Compound & Space group & Functional & Remark & Result \\
\hline
monoclinic BaBe(PO$_{4}$)F & Cc & r2SCAN & signs depend on the cell's orientation & electro-optic coefficient r$_{33}$ -2.69 pm/V; electro-optic coefficient r$_{53}$ 1.84 pm/V; electro-optic coefficient r$_{23}$ 1.83 pm/V; electro-optic coefficient r$_{62}$ -1.72 pm/V; electro-optic coefficient r$_{21}$ -1.45 pm/V; electro-optic coefficient r$_{31}$ 1.44 pm/V \\
Sr3La(CN2)2F5 & Cm & r2SCAN & signs depend on the cell's orientation & electro-optic coefficient r$_{31}$ -4.13 pm/V; electro-optic coefficient r$_{42}$ -1.98 pm/V; electro-optic coefficient r$_{62}$ 1.77 pm/V; electro-optic coefficient r$_{51}$ -1.33 pm/V; electro-optic coefficient r$_{23}$ -1.28 pm/V; electro-optic coefficient r$_{21}$ 1.11 pm/V \\
orthorhombic YAlTe$_{3}$ & Ama2 & r²SCAN and r²SCAN+rVV10 & signs depend on the cell's orientation & electro-optic coefficient r$_{33}$ 3.40 pm/V; electro-optic coefficient r$_{51}$ -1.23 pm/V; electro-optic coefficient r$_{23}$ -1.13 pm/V; electro-optic coefficient r$_{13}$ -0.59 pm/V; electro-optic coefficient r$_{42}$ -0.46 pm/V \\
Ba5Bi2O10 & Cc & r2SCAN & signs depend on the cell's orientation & electro-optic coefficient r$_{23}$ 1.90 pm/V; electro-optic coefficient r$_{13}$ -1.15 pm/V; electro-optic coefficient r$_{21}$ -0.24 pm/V; electro-optic coefficient r$_{33}$ -0.11 pm/V \\